Calculated properties

Task: estimate the HSE06 result for a neutral Sn_Pb center in Pb2SnS2Te (P-3m1) (calculated in a cell of 24 atoms).
Answer: calculated widest gap near the Fermi level 0.507 eV and calculated gap between filled and empty levels 0.507 eV